r2SCAN gives an O atom (bonded to 2 In, 1 Ga and 1 Zn; to 1 In, 1 Ga and 1 Zn without the defect; 2.98 Å from the defect) at an O vacancy (charge +2; the missing O was bonded to 1 In and 1 Ga; nearest metals In at 2.4 Å, Ga at 2.5 Å, In at 3.0 Å, Ga at 3.3 Å and Zn at 3.3 Å) in a-InGaZnO<sub>4</sub> (low density, 4.75 g/cc) (remark: such values missed their lab check; a learned potential made the glass; includes a lasting rearrangement of the glass) a ¹⁷O C_Q of -2.23 MHz and an asymmetry parameter of the nuclear quadrupole interaction of 0.73.